Simulation summary

Calculations on the (Sc_Zr + Sc_Zr) complex in baddeleyite (zirconia) (charge -1, spin 1/2, about C1 symmetry, nucleus: Sc with 7 O at 2.06 to 2.35 Å, part of the defect, 2.19 Å from the atom with the most spin) with hybrid DFT (HSE06) (remark: transition-metal guests' couplings missed their lab check; this charge is never the stable one) yield an isotropic ⁴⁵Sc hyperfine coupling a of -13.2 MHz and an axial ⁴⁵Sc hyperfine coupling b (A∥ = a + 2b) of -0.23 MHz.